Simulation summary

RhSi (Pnma), Pd substituting for Rh (PdRh), rich limits set by the pure elements or spontaneous vacancies, ignoring other compounds by optB86b-vdW on r2SCAN geometries (remark: not checked against measurements) → defect formation energy of dissolved Pd, Rh-rich chemical potentials, bulk Pd reference 0.43 eV, defect formation energy of dissolved Pd, Si-rich chemical potentials, bulk Pd reference -1.14 eV
W2N (I4_1/amd), Si substituting for W (SiW) by PBEsol on r2SCAN geometries (remark: not checked against measurements; the host's order may not be its lowest) → solution energy of Si relative to bulk Si and bulk W 0.12 eV
NbSi2 (P6_222), Re substituting for Nb (ReNb), rich limits set by the pure elements or spontaneous vacancies, ignoring other compounds by optB86b-vdW on r2SCAN geometries (remark: not checked against measurements) → defect formation energy of dissolved Re, Nb-rich chemical potentials, bulk Re reference 0.93 eV, defect formation energy of dissolved Re, Si-rich chemical potentials, bulk Re reference -0.67 eV
an extra Ni atom in amorphous Al3O3N, charge 0, mean over cells' lowest sites by r2SCAN+rVV10 on r2SCAN geometries (remark: not checked against measurements; a learned potential made the glass) → solution energy referenced to bulk Ni 2.04 eV, solution energy relative to a free Ni atom -2.81 eV
amorphous GeSe, one Ar atom, at one cell's lowest site, centred 3.36 Å from the nearest atom of the undisturbed glass, closest contact Ar to Se 3.46 Å by rev-vdW-DF2 on r2SCAN+rVV10 geometries (remark: not checked against measurements; a learned potential made the glass) → incorporation energy relative to the isolated gas species (negative if bound) -0.17 eV
ScAl (Pm-3m), Mg on Sc's site, rich limits set by the pure elements or spontaneous vacancies, ignoring other compounds by DFT-r2SCAN (remark: not checked against measurements) → defect formation energy of dissolved Mg, Sc-rich chemical potentials, bulk Mg reference 0.91 eV, defect formation energy of dissolved Mg, Al-rich chemical potentials, bulk Mg reference -0.08 eV
Na interstitial in a-Ta39Al14N47, relaxed from the largest voids, mean over sites by RPBE on r2SCAN geometries (remark: not checked against measurements; a learned potential made the glass) → solution energy referenced to bulk Na 1.25 eV
interstitial Mn in a-SiCN:H with 39 at.% H, charge +3, Fermi level at mid-gap, mean over cells' lowest sites by r2SCAN+rVV10 on r2SCAN geometries (remark: not checked against measurements; the glass is a bond-switching model; charge or spin leaves the guest in some cells; the glass settled further in some cells) → solution energy referenced to bulk Mn 5.82 eV, solution energy relative to a free Mn atom 2.37 eV
an extra W atom in organosilicate glass (SiCOH) with one methyl group to three Si, charge +2, Fermi level at mid-gap, mean over cells' lowest sites by PBEsol on r2SCAN geometries (remark: not checked against measurements; the glass is a bond-switching model) → solution energy referenced to bulk W 7.48 eV, solution energy relative to a free W atom -1.67 eV
Li interstitial in a-HfSiO4, charge +1, Fermi level at mid-gap, mean over cells' lowest sites by PBEsol on r2SCAN geometries (remark: not checked against measurements; a learned potential made the glass; the glass settled further in some cells) → solution energy referenced to bulk Li -2.57 eV, solution energy relative to a free Li atom -4.25 eV
Ti (P63/mmc), Hf on Ti's site by optB86b-vdW on r2SCAN geometries (remark: not checked against measurements) → solution energy of Hf relative to bulk Hf 0.15 eV
Ti interstitial in a-Al3O3N, charge +2, Fermi level at mid-gap, mean over cells' lowest sites by PBEsol on r2SCAN geometries (remark: not checked against measurements; a learned potential made the glass; an electronic state is unsure) → solution energy referenced to bulk Ti 0.00 eV, solution energy relative to a free Ti atom -5.82 eV
Ni3Si (Pm-3m), Ge substituting for Si (GeSi) by RPBE on r2SCAN geometries (remark: not checked against measurements) → solution energy of Ge relative to bulk Ge and bulk Si 0.70 eV
V2AlC (P63/mmc), K on V's site by DFT-r2SCAN (remark: not checked against measurements) → solution energy of K relative to bulk K and bulk V 7.73 eV
Au interstitial in a-Si3N4, charge +1, Fermi level at mid-gap, mean over cells' lowest sites by HSE06 on r2SCAN geometries (remark: not checked against measurements; a learned potential made the glass; the guest binds to a flaw of the glass in some cells; the glass settled further in some cells) → solution energy relative to a free Au atom -0.80 eV
HfN (Fm-3m), Nb substituting for Hf (NbHf), rich limits set by the pure elements or spontaneous vacancies, ignoring other compounds by RPBE on r2SCAN geometries (remark: not checked against measurements) → defect formation energy of dissolved Nb, Hf-rich chemical potentials, bulk Nb reference 0.77 eV, defect formation energy of dissolved Nb, N-rich chemical potentials, bulk Nb reference 0.00 eV
Ir interstitial in a-GeO2, charge +1, Fermi level at mid-gap, mean over cells' lowest sites by PBEsol on r2SCAN geometries (remark: not checked against measurements; a learned potential made the glass) → solution energy referenced to bulk Ir 2.78 eV, solution energy relative to a free Ir atom -5.60 eV
MoP (P-6m2), Rh substituting for Mo (RhMo), rich limits set by the pure elements or spontaneous vacancies, ignoring other compounds by PBEsol on r2SCAN geometries (remark: not checked against measurements) → defect formation energy of dissolved Rh, Mo-rich chemical potentials, bulk Rh reference 1.19 eV, defect formation energy of dissolved Rh, P-rich chemical potentials, bulk Rh reference -0.34 eV
V2N (P-31m), Ca substituting for vanadium (Ca_V) by PBEsol on r2SCAN geometries (remark: not checked against measurements) → solution energy of Ca relative to bulk Ca and bulk V 3.12 eV
Hf (P6_3/mmc), interstitial C (C_i), most stable site, C next to 6 Hf, C taken from CH4 with release of H2 by RPBE on rescaled r2SCAN geometries (remark: the same calculation in r2SCAN missed its lab check on heats of solution) → solution energy E_sol excluding zero-point energy -0.44 eV, solution energy with zero-point vibrational energy (ZPVE) evaluated at the r2SCAN level -0.98 eV
TiSi2 (Cmcm), Ta substituting for Ti (TaTi) by PBEsol on r2SCAN geometries (remark: not checked against measurements) → solution energy of Ta relative to bulk Ta and bulk Ti 0.75 eV
ZrN (Fm-3m), Rh substituting for Zr (RhZr) by DFT-r2SCAN (remark: not checked against measurements) → solution energy of Rh relative to bulk Rh and bulk Zr 4.24 eV
Ta4N3 (I4/mmm), interstitial Rh (Rh_i), vacancy-ordered rock-salt structure by optB86b-vdW on r2SCAN geometries (remark: not checked against measurements) → solution energy of Rh relative to bulk Rh 4.41 eV
Ni2Si (Pnma), Ta substituting for Si (TaSi), rich limits set by the pure elements or spontaneous vacancies, ignoring other compounds by DFT-r2SCAN (remark: not checked against measurements) → defect formation energy of dissolved Ta, Ni-rich chemical potentials, bulk Ta reference 0.08 eV, defect formation energy of dissolved Ta, Si-rich chemical potentials, bulk Ta reference 1.66 eV